Simulation summary

Ru(tmm)(CO)3 adsorbed on Ru(0001) precovered with 1.9 tmm per nm², 1.59 nm² cell, tmm: trimethylenemethane; r²SCAN+rVV10//rev-vdW-DF2 (remark: the same calculation in rev-vdW-DF2 missed its lab check on clean surfaces; an adsorbed state may be short-lived); weakening of adsorption relative to the clean surface (positive if weaker): 0.20 eV